Simulation summary

| Crystal | Symmetry | System | Theory | Remark | Result |
|---|---|---|---|---|---|
| orthorhombic TiTaMo3(110) surface | Fmm2 | 10.4 Å thin film | BEEF-vdW | - | computed electronic band gap 0.00 eV |
| rhombohedral ZrGe2N4 | R3m | Al_Ge (3-fold site), 1 of 8 replaced | r2SCAN | - | net spin magnetic moment per cell 0.998 Bohr magnetons; maximum local spin moment 0.073 Bohr magnetons |
| trigonal ordered Cd0.75Hg0.25Te(11-20) surface | P3m1 | 4.6 Å thin film | HISS | - | electron affinity χ 3.11 eV |
| hexagonal Al3AsSb2(10-10) surface | P63mc | 7.3 Å thin film | r2SCAN | - | electron affinity χ 3.83 eV |
| TiTa2Fe3 | P4/mmm | - | PBEsol+DMFT | - | largest paramagnetic-state d-shell local moment at long times 0.804 Bohr magnetons; highest instantaneous on-site magnetic moment of the d electrons 1.819 Bohr magnetons |
| rhombohedral TaNb2WS8 | R3m | Se_S (site 5 of 8), 1 of 24 replaced | HSE06+D3(BJ) | doubtful: the cell isn't fully relaxed | density of states within about 0.4 eV of the Fermi energy 0.429 states/eV per atom |
| monoclinic AgPbBr3 | Pm | neutral V_Br (site 1 of 3), 35-atom cell, μ_i = μ_i(pure element) | r2SCAN+rVV10 | doubtful: it includes the strain energy of another functional's geometry | formation enthalpy 3.14 eV |
| trigonal HfTa3C2As2(11-20) surface | P3m1 | 5.0 Å thin film | HISS | - | density of states within about 0.2 eV of the Fermi energy 0.397 states/eV per atom |
| Pb3S2Se | Immm | (001) surface, 12.7 Å film | r2SCAN+SOC | - | IP 4.69 eV |
| orthorhombic Nb3MoCN2(100) surface | Immm | 10.9 Å thin film | PET-MAD-S 1.6 (machine-learned potential) | - | surface energy γ 1.58 J/m2 |
| monoclinic ZnCdV2O7 | C2 | - | SCAN | - | m_e* 1.98 m₀ |
| tetragonal Zr2WGe2 | P4/mbm | Ta_Zr, 1 of 12 replaced | PBEsol | - | density of states within about 0.4 eV of the Fermi energy 0.375 states/eV per atom |
| InBi | P-6m2 | (11-20) surface, 15.4 Å film | r2SCAN+SOC | - | computed electronic band gap 0.00 eV |
| orthorhombic Al11InP2Sb10 | Amm2 | - | PBEsol | - | directional harmonic mean hole mass ⟨1/m_h*⟩⁻¹ 0.281 m₀; excess enthalpy over a mechanical mixture of Pmm2 In6PSb5 and Pmm2 Al6PSb5 0.945 meV atom⁻¹ |
| Nb2CN | Cmc21 | (110) surface, 8.2 Å film | MS-B86bl | doubtful: it includes the strain energy of another functional's geometry | surface energy γ 2.51 J/m2 |
| tetragonal LaMnGe | P4/nmm | neutral V_Ge, 24-atom cell, μ_i = μ_i(pure element) | PBEsol | - | formation enthalpy 3.37 eV |
| tetragonal BaAg2BiAs(100) surface | P4/nmm | 4.7 Å thin film | PBEsol | - | electron work function 3.40 eV |
| monoclinic Cu2CdSiS2Se2 | C2 | - | HSE06 | - | computed largest gap near E_F 1.880 eV; computed ε(lowest unoccupied) − ε(highest occupied) 1.880 eV |
| orthorhombic Li2SiSe3 | Cmc21 | - | HSE06 | doubtful: it includes the strain energy of another functional's geometry | formation energy from the elements -0.99 eV per atom |
| Ga2GeTe | I-42d | (110) surface, 12.6 Å film | HISS | - | computed min. direct gap 1.564 eV |
| monoclinic ordered Cd0.2Hg0.4Zn0.4S | Cm | - | PET-OMat-S (machine-learned potential) | - | transverse elastic wave velocity in the polycrystal 1.983 km s⁻¹; Debye temperature Θ_D from the average sound velocity 229.9 K |
| hexagonal lithium antimonide | - | Hg_Li (9-fold site), dopant: Hg, 4.17% | r2SCAN | doubtful | volume change per atom 0.832 % |
| hexagonal Nb4AuSiC2(11-20) surface | P-6m2 | 6.3 Å thin film | HSE06 | - | density of states within about 0.2 eV of the Fermi energy 0.348 states/eV per atom |
| tetragonal MnPd9Au2 | P4/mmm | Cd_Au, 1 of 8 replaced | r2SCAN+rVV10 | doubtful: it includes the strain energy of another functional's geometry | energy of substitution -0.98 eV |